When $\mathrm{As_{O}}$ in monoclinic HfO$_{2}$ [P2$_{1}$/c] (on the O site with 4 Hf neighbours at a mean 2.20 Å, net spin 0 μB at charge +5 and 1 μB at charge +4, in a metastable form at charge +5) is calculated with HSE06 hybrid DFT (remark: it has rearranged away from the named sites; one charge is never the lowest (negative U); an unsure charge correction; such values missed their lab check), the spectral width of the emission at T = 0 K (e⁻ capture, initial q = +5) is 0.55 eV.
When MoO2Cl2 adsorbed on a full inhibitor layer of hexamethyldisilazane (bound by SiMe3(NHSiMe3) + H* → SiC3H9* + SiC3H11N; 2.7 per nm²), less one molecule per cell, on amorphous Al$_{2}$O$_{3}$ with 7.2 OH/nm² (1.11 nm² cell, gas at 10 Pa) is calculated with transition-state theory on rev-vdW-DF2//r2SCAN+rVV10 (remark: not checked against measurements; one patch of a glass that a learned potential made; the slab has a lower form; with estimated vibrations), the log10 of the equilibrium fractional coverage by the intact molecule at 400 °C, ignoring reactions is -6.5.
When an In atom (neighbours O at 2.12, 2.14, 2.21 and 2.31 Å; H at 1.80 Å; nearest metal In at 3.14 Å; 1.8 Å from the defect) at an O vacancy holding one H (charge -1; as H on metal; the missing O was bonded to 2 In and 2 Zn; nearest metals In at 2.0 Å, Zn at 2.0 Å, In at 2.5 Å, Zn at 2.8 Å and Ga at 3.6 Å) in amorphous InGaZnO4 is calculated with LAK ΔSCF on r2SCAN geometries (remark: not checked against measurements; a learned potential made the glass; it may ionize in a larger cell; metals trap two of the electrons, and in HSE06 such forms are almost never as stable as charge +1; without the cell's charged background, about 0.2 eV higher per unit of positive charge), the E$_{B}$(In 3d) − ⟨E$_{B}$(In 3d, defect-free film)⟩ is 0.34 eV.
When an adlayer of CH$_{3}$ on Si-terminated IrSi(011) (axes b < a < c) (1.57 nm² cell) is calculated with RPBE//rev-vdW-DF2 (remark: not checked against measurements), the ΔE$_{ads}$ per adsorbate (mean, 10.2 nm^-2, negative = exothermic) is -1.48 eV.
We ran ωB97M-V with measured sublimation enthalpies on the reaction RuCp2(g) + 10 NH3(g) → Ru(s) + 10 HCN(g) + 15 H2(g) (remark: this method missed its lab check) and found that its reaction enthalpy at 298 K is 17.14 eV.
When the loss of one H atom from adsorbed CH$_{2}$CC to the W(110) surface, leaving CHCC* and H* is calculated with harmonic transition-state theory on r2SCAN+rVV10//rev-vdW-DF2 (remark: the same calculation in rev-vdW-DF2 missed its lab check on barriers), the log10 of the forward rate constant in s⁻¹ at 200 °C is 6.8, the log10 of the forward rate constant in s⁻¹ at 300 °C is 7.9, the log10 of the forward rate constant in s⁻¹ at 400 °C is 8.7 and the log₁₀(k_−1/s⁻¹), reverse step, per site with θ = 1 for each reacting adsorbate, T = 300 °C is 2.8.
When a Zn atom (bonded to 4 O; 3.84 Å from the defect) at interstitial H (charge -1; as a hydroxyl; nearest metals Zn at 2.4 Å, Zn at 2.5 Å, Ga at 2.5 Å, Ga at 2.8 Å and In at 3.2 Å) in amorphous In-Ga-Zn-O (In:Ga:Zn = 1:1:4) is calculated with r2SCAN meta-GGA (remark: such values missed their lab check; a learned potential made the glass; it may ionize in a larger cell; metals trap two of the electrons, and in HSE06 such forms are almost never as stable as charge +1; includes a lasting rearrangement of the glass), the C_Q(⁶⁷Zn) is 40.1 MHz and the electric-field-gradient (EFG) asymmetry η is 0.29.
When an O atom (bonded to 2 In and 1 Zn; 3.71 Å from the defect) at an O vacancy holding one H (charge +1; as H on metal; the missing O was bonded to 2 In and 1 Zn; nearest metals In at 1.9 Å, In at 2.2 Å, Zn at 3.0 Å, Ga at 3.2 Å and In at 3.7 Å) in amorphous In-Ga-Zn oxide (In:Ga:Zn = 3:1:1) is calculated with r2SCAN meta-GGA (remark: such values missed their lab check; a learned potential made the glass; includes a lasting rearrangement of the glass), the ¹⁷O NMR quadrupolar coupling parameter C_Q is 4.41 MHz and the electric-field-gradient (EFG) asymmetry η is 0.57.
We ran HSE06 hybrid DFT on an In vacancy with added H near the interface of amorphous HfO2 on amorphous In2O3 (3.0 Å into the amorphous In2O3 from interface 1) (remark: one site in one model; includes a wider rearrangement of the stack; not checked against measurements) and found that its binding energy with respect to atomic H (positive = exothermic binding), q = +1 → +1 is 3.96 eV, its binding energy with respect to atomic H (positive = exothermic binding), q = 0 → 0 is 5.01 eV, its binding energy with respect to atomic H (positive = exothermic binding), q = -1 → -1 is 5.49 eV, its binding energy with respect to atomic H (positive = exothermic binding), q = -2 → -2 is 7.05 eV, its binding energy of H relative to a free H atom (positive if bound), Fermi level at the VBM of amorphous In$_{2}$O$_{3}$ is 5.99 eV and its dissociation energy for release of a free H atom, E$_{F}$ at midgap of a-In$_{2}$O$_{3}$ is 4.78 eV.
We ran DLPNO-CCSD(T)/CBS//B3LYP-D4 plus ωB97M-V/SMD solvation on the aqueous cleavage of the Al-F bond of AlF2(H2O)3-F by F⁻ (3 further explicit waters, etchant at 1 mol/L, a path on which the metal first binds the new group) (remark: this method missed its lab check; ωB97M-V's barriers on metals are below measured ones) and found that its Gibbs free energy of activation ΔG‡ at 25 °C for the greatest climb from the reactants or any previously reached minimum is 51.1 kJ mol⁻¹ and its log10(k$_{Eyring}$/s⁻¹) per bond at 25 °C with 1 mol/L etchant is 3.8.
We ran binary-encounter-Bethe (BEB) theory on Hartree-Fock orbitals with an ωB97M-V threshold on gaseous SeOBr2 (name: dibromooxoselenium) (remark: not checked against measurements) and found that its total ionisation cross section σ$_{ion}$ for 100 eV electrons is 11.4 Å², its total ionisation cross section σ$_{ion}$ for 200 eV electrons is 8.92 Å², its total ionisation cross section σ$_{ion}$ for 500 eV electrons is 5.15 Å² and its total ionisation cross section σ$_{ion}$ for 1000 eV electrons is 3.10 Å².
When the reaction SiH2CH3* → SiH2* + CH3* (decomposition of an adsorbed fragment; the group's CH3 moves to a surface Si atom that is three or more bonds from its site, and its Si atom bonds to a surface Ge atom that is two bonds from its site) at the two atoms of one dimer (Si-SiH2CH3 and Si-H) on otherwise clean Si$_{0.5}$Ge$_{0.5}$(001)(2×1) of an unrelaxed epilayer lattice-locked to silicon, −2.0% biaxial strain (2.36 nm² cell) is calculated with rev-vdW-DF2//r2SCAN+rVV10 (remark: r2SCAN+rVV10 missed its lab check on barriers; a state with two lone dangling bonds may have a lower, spin-polarized form; one random arrangement of the alloy), the forward barrier from the beginning of the reaction path is 1.25 eV and the reverse barrier is 1.01 eV.
When the reaction Cl(g) → Cl(surface) on initially bare Ni(111), after adsorbing 4.8 Cl per nm² (0.62 nm² cell) is calculated with RPBE//r2SCAN+rVV10 (remark: r2SCAN+rVV10 missed its lab check; its electronic state is in doubt), the mean energy of reaction for building up this coverage from zero is -2.99 eV.
When the B1 TiN (001)–FCC Rh (111) contact (listed from the bottom up, matched at 11:16 surface cells, strained by up to 1.2%, each crystal's close-packed rows turned from the last one's by 4°) is calculated with r2SCAN + Landauer transport (remark: this method missed its lab check on sharp joins of pure metals; an idealized interface; it has moments that may be an artifact), the specific resistance (resistance × area) is 1.68 fΩ m², the mean electron reflection coefficient for incidence from the bottom TiN layer is 62.2 %, the mean electron reflectivity seen from the upper Rh is 80.9 % and the Landauer G/A is 0.4258 ×10¹⁵ S/m².
We ran r2SCAN ΔSCF on S on Ge's site next to interstitial H in diamond-cubic Ge [Fd-3m] (at the measured lattice, charge +1, atom: S with 3 Ge at 2.39 Å, part of the defect) (remark: such values missed their lab check, which had only other elements; one k-point can split like atoms by about 0.3 eV) and found that its S 2p XPS chemical shift vs. S on the Ge site (q = 0) is 0.21 eV, its initial-state contribution to the S 2p core-level shift relative to substitutional S on the Ge site in charge state 0 is 0.14 eV and its final-state screening term in ΔE$_{B}$(S 2p) relative to S_Ge(q = 0) is 0.07 eV.
When the removal of one surface atom as Ag(g) on bare Ag(111) (0.86 nm² cell) is calculated with rev-vdW-DF2//r2SCAN+rVV10 (remark: not checked against measurements; an upper bound), the ΔE$_{removal}$ at the most favorable site found, with any ligands drawn from the surface is 3.41 eV.
When ruthenium at the coincidence-lattice interface of iridium (111) with the titanium-terminated (111) face of TiN (one solute atom per 1.02 nm², matched at 16:13 surface cells, rotated by 13.9°, TiN strained by 0.8% and 0.8%) is calculated with r2SCAN meta-GGA (remark: this method missed its lab check; an idealized interface, with no sites tried inside the TiN; the conductor would break within itself first), the Rice-Wang ΔW$_{sep}$ per solute, solute retained on the cleaved TiN surface (< 0 embrittling) is 0.40 eV and the segregation-induced change in W$_{sep}$ per unit area (solute staying on the TiN fracture surface) is 0.06 J/m^2.
When the elementary step CHCHCHCHCHCHCCH* → CHCHCHCHCCH* + C$_{2}$H$_{2}$* on θ-CuAl$_{2}$(001) with Al termination is calculated with RPBE//rev-vdW-DF2 (remark: the surface itself rearranges), the forward activation barrier from the adsorbed reactant is 1.45 eV.
We ran harmonic transition-state theory on rev-vdW-DF2 on the conversion of adsorbed CH$_{2}$CHCCH$_{2}$ and adsorbed oxygen into adsorbed CH$_{2}$CCHCH and adsorbed OH on Ir(111) (remark: this method missed its lab check on barriers) and found that its log₁₀(k$_{1}$/s⁻¹), forward step, per site with θ = 1 for each adsorbed reactant, T = 200 °C is -0.6, its log₁₀(k$_{1}$/s⁻¹), forward step, per site with θ = 1 for each adsorbed reactant, T = 300 °C is 1.9, its log₁₀(k$_{1}$/s⁻¹), forward step, per site with θ = 1 for each adsorbed reactant, T = 400 °C is 3.6 and its log₁₀(k_−1/s⁻¹), reverse step, per site with θ = 1 for each reacting adsorbate, T = 300 °C is 4.1.
When gaseous SnBr4⁻ (doublet, anion of: tin tetrabromide) is calculated with ωB97X-D3(BJ), the minimum center–ligand bond length r(Sn–Br) is 2.539 Å, the center-to-ligand d$_{max}$(Sn–Br) is 2.650 Å, the minimum bond angle θ(Br–Sn–Br) is 101 degrees and the maximum bond angle θ(Br-Sn-Br) is 139 degrees.
When $\mathrm{Os_{Zr}}$ in baddeleyite (ZrO$_{2}$) (net spin 2 μB at charge 0 and 1 μB at charge -1) is calculated with r2SCAN meta-GGA (remark: such barriers missed their lab check, and real ones can be far lower), the classical barrier for electron capture at charge state 0 (configuration-coordinate diagram) is 0.11 eV and the Marcus-theory energy barrier to electron capture, initial charge 0 is 0.10 eV.
We ran r2SCAN+rVV10 on one Kr atom in non-crystalline Si$_{4}$O$_{5}$N$_{2}$ (at one cell's bottleneck, in a ring of 6 Si, 3 N and 3 O atoms, centred 1.98 Å from the nearest atom of the undisturbed glass, closest contact Kr to O 2.69 Å, at the transition state) (remark: a learned potential made the glass) and found that its Kr Bader charge is -0.01 e, its maximum atomic displacement of the glass is 0.76 Å and its strain energy of the glass network is 0.89 eV.
When the perfect dislocation with an angle of 60° between Burgers vector and line direction in BP [F-43m] (Burgers vector 1/2⟨110⟩, line along ⟨110⟩, glide plane (111), core structure: glide set, with a 5/7 ring and a single period, dipole array with cores 16 Å apart) is calculated with r2SCAN meta-GGA (remark: not checked against measurements), the lowest Voronoi volume change per atom with respect to the bulk, P core is -8.8 % and the maximum change in atomic Voronoi volume relative to bulk at the P core is 22.4 %.
We ran r2SCAN ΔSCF on HSE06 geometries on the mean line of the regular O atoms inside the amorphous Al2O3 in a stack of Al$_{2}$O$_{3}$/GaAs(001) stack (Ga-terminated substrate) (remark: one small model of the interface) and found that its E$_{B}$(O 1s) vs. GaAs VBM, calibrated on one measured line is 531.46 eV.
When p-toluidine adsorbed on bare Cu(111) surface (0.88 nm² cell) is calculated with r2SCAN+rVV10, the d$_{min}$(N_molecule–Cu_surface) is 2.19 Å and the net charge of the adsorbed molecule by Bader charge analysis is 0.04 e.
We ran r2SCAN+rVV10 on the TaN/o-Hf$_{0.5}$Zr$_{0.5}$O$_{2}$/TaN stack in short circuit ((001)-oriented Pca2_1 film, Ta-terminated (111) electrodes) (6 cation planes thick, ordered alloy, rock-salt TaN strained to fit the film, abrupt single-domain model, polarization counted from cubic fluorite, at the interface that the polarization points away from) (remark: not checked against measurements; an electrode reconstructed) and found that its O(film)–Ta(electrode) contacts per unit interface area is 22.7 per nm², its shortest contact distance between film O and electrode Ta atoms is 2.12 Å, its average O(film)–Ta(electrode) bond length is 2.19 Å, its Hf(film)–Ta(electrode) contacts per unit interface area is 12.6 per nm², its shortest contact distance between film Hf and electrode Ta atoms is 2.94 Å and its average Hf(film)–Ta(electrode) bond length is 3.48 Å.
When the reaction O-H* + Hf(MeCp)2Me(OMe) → O-Hf(MeCp)2Me* + MeOH (Hf(MeCp)2Me(OMe) = methoxo(methyl)bis(methylcyclopentadienyl)hafnium) on amorphous TiO$_{2}$ with 4.1 OH/nm² (1.46 nm² cell, gas at 10 Pa) is calculated with transition-state theory on ωB97M-V//r2SCAN+rVV10 (remark: r2SCAN+rVV10 missed its lab check on sticking probabilities; one patch of a glass that a learned potential made; with estimated vibrations), the Arrhenius E$_{a}$ of the reaction from the adsorbed state at 250 °C is 0.54 eV, the log10(k/s⁻¹) from the adsorbed state at 250 °C is 9.3, the log10(k$_{rev}$/s⁻¹) at 250 °C is 8.3 and the log10 of the reaction probability at 250 °C is 0.0.
We ran optB88-vdW//rev-vdW-DF2 on NO adsorbed on NiSi(111) exposing both Ni and Si atoms (remark: the same calculation in rev-vdW-DF2 missed its lab check on binding energies) and found that its Gibbs adsorption energy within the harmonic approximation at 200 °C and 10 Pa is -1.56 eV, its Gibbs adsorption energy within the harmonic approximation at 300 °C and 10 Pa is -1.29 eV and its Gibbs adsorption energy within the harmonic approximation at 400 °C and 10 Pa is -1.03 eV.
We ran r2SCAN+rVV10 on polar orthorhombic (Pca21) HfO$_{2}$ with Zr on 50% of the cation sites (stress-free, one quasi-random Hf16Zr16O64 cell, single domain, axis 1 the long one and 3 along the polarization as counted from fluorite) and found that its clamped-ion piezoelectric stress constant e33 is 0.64 C/m2, its e33 (internal-strain contribution) is -2.16 C/m2 and its elastic stiffness coefficient C33, clamped-ion contribution is 438 GPa.
We ran GGA-PBEsol on B20-structured CoSi(001) / TiN(111) (N-terminated) coincidence interface containing interstitial C (one solute atom per 1.15 nm², matched at 6:15 surface cells, rotated by 0°, TiN strained by 1.5% and -2.4%) (remark: the same calculation in r2SCAN missed its lab check; an idealized interface, with no sites tried inside the TiN; the interface was relaxed in a higher electronic state) and found that its Rice-Wang ΔW$_{sep}$ per solute, solute retained on the cleaved CoSi surface (< 0 embrittling) is 1.13 eV.
When one CO2 molecule in organosilicate glass (SiCOH) with one methyl group to each Si (modelled as Si22C22O33H66) (at one cell's lowest site, centred 2.37 Å from the nearest atom of the undisturbed glass, closest contact O to H 2.54 Å, at rest) is calculated with r2SCAN+rVV10 (remark: the glass is a bond-switching model), the maximum guest harmonic frequency in the frozen-host approximation is 2410 cm-1, the harmonic wavenumber ν̃ of the 2nd highest guest mode in a rigid glass matrix is 1360 cm-1, the 3rd highest harmonic normal-mode frequency of the gas species with the glass network fixed is 640 cm-1, the 4th highest harmonic eigenfrequency of the guest with the glass immobilised is 630 cm-1, the 5th highest harmonic eigenfrequency of the guest with the glass immobilised is 110 cm-1 and the 6th highest harmonic eigenfrequency of the guest with the glass immobilised is 90 cm-1.
We ran ωB97M-V/SMD//B3LYP-D4 on the aqueous cleavage of the Si-N bond of Si(NHSiH3)(OH)2-NHSiH3 (a cluster model of silicon nitride) by acid hydrolysis with H3O⁺ (3 further explicit waters, etchant at 1 mol/L, associative path) (remark: this method missed its lab check; ωB97M-V's Si-N barriers are far below those from measured etch rates) and found that its gas-phase electronic energy component of the Gibbs free energy of activation at 25 °C is -92.0 kJ mol⁻¹, its ΔΔG‡_solv (continuum model, 25 °C) is 43.8 kJ mol⁻¹, its vibrational zero-point term in the activation Gibbs energy at T = 25 °C is 27.8 kJ mol⁻¹, its finite-temperature enthalpy correction to the Gibbs free energy barrier (without ZPVE) at 25 °C is -10.1 kJ mol⁻¹ and its entropic contribution (−TΔS‡) to the Gibbs free energy of activation at 25 °C is 77.0 kJ mol⁻¹.